formula; system; method; remark; result
amorphous In-Ga oxide (In:Ga = 1:2); "H atom (of a hydroxyl; nearest O at 0.976 and 2.57 Å; its O has Ga at 2.10 Å (which has 5 O), In at 2.18 Å (5 O), In at 2.32 Å (6 O)) at interstitial H (charge -1; as a hydroxyl; nearest metals Ga at 2.5 Å, Ga at 2.6 Å, In at 2.6 Å, Ga at 2.8 Å and In at 2.8 Å)"; HSE06 on r²SCAN geometries; "such values missed their lab check, which had only other elements; a learned potential made the glass; metals trap two of the electrons, and in HSE06 such forms are almost never as stable as charge +1; includes a lasting rearrangement of the glass"; "quadrupole coupling C_Q of ²H 0.272 MHz; field-gradient asymmetry η 0.05"
interstitial Si near the interface of HfO2/SiO2 on Si(001); 0.4 Å into the amorphous SiO2 from interface 2, the first interface of SiO2 with HfO2, bonded to 3 O + 1 Si at charge +2, bonded to 3 O + 1 Si at charge 0; r2SCAN meta-GGA; "one site in one model; shallow levels aren't counted; includes a wider rearrangement of the stack"; stable charge across the gap of Si 2 e
Rh(CH2CHCH2)(CO)2 adsorbed on silicon-terminated RhSi(011) with the MnP structure (lattice axes b < a < c) and a precoverage of 7.6 Cl per nm²; supercell area of 1.58 nm²; r²SCAN+rVV10//rev-vdW-DF2; "the same calculation in rev-vdW-DF2 missed its lab check on clean surfaces; the layer rearranges into a higher form than its reference, and a lower one may exist"; "adsorption energy (negative if bound) -1.47 eV; change in adsorption energy from the clean surface (positive if weaker) 1.68 eV"
16.4 Cl atoms nm⁻² on initially bare CoSi2(111) ending in a Si-Co-Si trilayer; reaction HCl(g) → Cl(surface) + 1/2 H2(g), 1.10 nm² supercell; r²SCAN+rVV10; "not checked against measurements; a rebuilt layer, which a real surface needn't reach; r2SCAN+rVV10's magnetism here may be an artefact"; mean reaction energy (from zero up to this coverage) -0.71 eV
an extra O atom in amorphous Ni50Ta50; in one cell, at the most stable site, with nearby atoms Ta 2.13, Ta 2.21, Ta 2.22, Ta 2.25, Ta 2.25, Ta 2.27 Å away, without zero-point energy; r2SCAN meta-GGA; "not checked against measurements; a learned potential made the glass"; solution energy at the most stable site (per atom, from triplet O2 gas) -3.95 eV
rutile (titanium dioxide); complex of a substitutional fluorine impurity at the oxygen site and an oxygen vacancy, charge state +3; r2SCAN meta-GGA; -; "Bader charge of Ti (one atom 2.7 Å from the defect's centre) 2.28 e; Bader charge of O (one atom 3.1 Å from the defect's centre) -1.17 e; Bader charge of Ti (one atom 3.1 Å from the defect's centre) 2.27 e; Bader charge of O (one atom 3.2 Å from the defect's centre) -1.10 e; Bader charge of O (one atom 3.3 Å from the defect's centre) -1.18 e; Bader charge of O (one atom 3.4 Å from the defect's centre) -1.18 e"
amorphous 1:2:1 indium-gallium-zinc oxide; "O atom (bonded to 1 In, 1 Ga and 1 Zn; 3.84 Å from the defect) at interstitial H (charge +1; as a hydroxyl; nearest metals Ga at 2.4 Å, Ga at 2.5 Å, In at 2.6 Å, Ga at 2.7 Å and In at 3.0 Å)"; r2SCAN meta-GGA; "not checked against measurements; a learned potential made the glass; without the cell's charged background, about 0.2 eV higher per unit of positive charge; with the core hole its sign may differ"; "initial-state O 1s binding-energy shift (relative to its element's mean in the defect-free film) -0.03 eV; initial-state O 1s binding-energy shift (relative to the same atom without the defect) -0.01 eV"
Zr(NEtMe)4 adsorbed on Si(100)-(2×1), with one NH2 and one H on each dimer, and every NH2 on the same side of the row; molecular adsorbate, areal density 0.42 nm⁻²; ωB97M-V//r²SCAN+rVV10; not checked against measurements; adsorption energy (negative if bound) -1.06 eV
chlorinated m-HfO2(-111) with 9.2 Cl/nm²; reaction Hf* + 4 Cl* + 2 iPrOH(g) → Hf vacancy + HfCl2(OiPr)2(g) + 2 HCl(g) at a top Hf atom (originally bonded to 4 O and 3 Cl), 1.31 nm² supercell; r²SCAN+rVV10; "this method missed its lab check on which materials etch; includes the strain of a crowded layer; may include a rearrangement of the surface"; overall reaction energy per atom removed 1.69 eV
amorphous 1:1:2 indium-gallium-zinc oxide; "O atom (bonded to 1 In and 2 Ga; 2.84 Å from the defect) at interstitial H (charge -1; as a hydroxyl; nearest metals Zn at 2.5 Å, Zn at 2.6 Å, Ga at 2.7 Å, In at 2.9 Å and Zn at 3.0 Å)"; LAK on r²SCAN geometries; "such values missed their lab check; a learned potential made the glass; metals trap two of the electrons, and in HSE06 such forms are almost never as stable as charge +1; includes a lasting rearrangement of the glass"; quadrupole coupling C_Q of ¹⁷O 5.25 MHz
a-In-Zn-O (cation ratio In:Zn = 5:1); "O atom (neighbours In at 2.12 Å (which has 5 O), In at 2.19 Å (4 O), In at 2.33 Å (5 O), Zn at 2.37 Å (4 O); 2.43 Å from the defect) at an O vacancy (charge +2; the missing O was bonded to 3 In; nearest metals In at 2.3 Å, In at 2.5 Å, In at 2.8 Å, In at 3.2 Å and In at 3.2 Å)"; r2SCAN meta-GGA; "not checked against measurements; a learned potential made the glass; without the cell's charged background, about 0.2 eV higher per unit of positive charge; with the core hole its sign may differ"; "initial-state O 1s binding-energy shift (relative to its element's mean in the defect-free film) 1.40 eV; initial-state O 1s binding-energy shift (relative to the same atom without the defect) 0.58 eV"
bare Al(111) surface; Cl atom (bonded to Al of the surface) of the adsorbed product of the step TaCl5 → TaCl4* + Cl*, areal coverage of 0.91 per square nanometer; RPBE ΔSCF on r²SCAN+rVV10 geometries; "not checked against measurements; the product may have lower forms"; core-level Cl 2p3/2 binding-energy shift (relative to Cl bonded to Ta in gaseous TaCl5, a mean over 5 such atoms, after adding the adsorbate-free surface's work function) -3.82 eV